First-principles data

[r2SCAN+rVV10] (2×2)-O/Ru(0001) with 1/4 ML of O at hcp sites, butanethiol adsorbed, 1.01 nm² surface unit cell: change in the cell's dipole moment on adsorption (positive if its positive end points outward) = 0.56 e Å, change in work function on adsorption = -1.00 eV, zero-point correction to the adsorption energy = 0.04 eV, harmonic entropy of adsorption (250 °C, 1 bar) = -190 J/(mol K)
[r2SCAN+rVV10] one Ta adatom on unpassivated Si(100) with buckled Si–Si dimers in a p(2×2) arrangement: distance to the nearest Si atom (at its lowest site) = 2.44 Å, height above the clean surface's outermost atom (at its lowest site) = 0.40 Å, magnitude of its Hirshfeld spin moment (at its lowest site) = 0.76 μB
[DFT-r2SCAN] amorphous In-Zn-O with In:Zn = 1:2, O atom (bonded to 3 In and 2 Zn; 2.98 Å from the defect) at interstitial H (charge -1; as a hydroxyl; nearest metals Zn at 2.4 Å, Zn at 2.5 Å, In at 2.6 Å, In at 2.6 Å and In at 2.8 Å) (remark: such values missed their lab check; a learned potential made the glass; it may ionize in a larger cell; metals trap two of the electrons, and in HSE06 such forms are almost never as stable as charge +1; includes a lasting rearrangement of the glass): quadrupole coupling C_Q of ¹⁷O = -2.03 MHz, field-gradient asymmetry η = 0.37
[B3LYP-D4/C-PCM] aqueous cleavage of the Si-Ge bond of Si(OSiH3)3-GeH3 (a cluster model of SiGe under its native oxide) by water, associative reaction in pure water with 3 more waters included explicitly (remark: this method missed its lab check; ωB97M-V's barriers for Ge and SiGe are far above those from measured etch rates): Gibbs energy rise at 25 °C (between the two points that set ωB97M-V's barrier) = 107.2 kJ/mol
[DD-PBE0 on HSE06 geometries] 4H-silicon carbide, Oᵢ-P_Si associate, 4H polytype, charge 0, spin 1/2, on the hexagonal site of Si, about Cs symmetry, nucleus: C with 1 P at 1.83 Å and 3 Si at 1.84 to 1.90 Å, 1.83 Å from the atom with the most spin (remark: this charge is never the stable one): isotropic ¹³C hyperfine coupling a = 61.9 MHz, axial ¹³C hyperfine coupling b (A∥ = a + 2b) = 5.74 MHz, net spin on the atom (in its Voronoi cell) = 0.070 electrons
[DFT-r2SCAN] In₂O₃ (cubic, Ia-3) with a substitutional Hf content of 9.5×10²⁰/cm³ (3.12% of In lattice sites), periodic array of neutral dopants, site beside 6 O, at the undoped r2SCAN lattice, site symmetry 2 (remark: not checked against measurements; another form is close in energy, and other methods may prefer it): linear lattice strain per dopant density = 1.06 Å³, calculated change in the band gap from the dopants' lattice strain alone = -0.017 eV
[r2SCAN+rVV10//rev-vdW-DF2] step in which adsorbed ScCl₃ and adsorbed AlCl₂ react to give adsorbed AlCl₃ and adsorbed ScCl₂ on Al/Sc-terminated Al₃Sc(111) (remark: this method puts whole depositions too far uphill): reaction energy (each species adsorbed separately) = 0.92 eV
[transition-state theory on r2SCAN+rVV10] amorphous Si₄₀O₇₀ cell representing SiOₓ at x = 1.75, reaction Si-O + HF → Si-F + H-O of one molecule with one Si-O bond, one reaction site chosen for its low-lying saddle point, scissile bond 1.65 Å, target Si with a first shell of 3 O and 1 Si, leaving O shared by 2 Si at an angle of 135° (remark: not checked against measurements; the glass is a bond-switching model; may be several orders of magnitude too high; no tunnelling or back reaction): log10 of the rate constant in s⁻¹ (once the molecule is beside the bond, 25 °C) = 1.9, log10 of the rate per bond in s⁻¹ (in equilibrium with the gas at 1 bar, 25 °C) = 1.9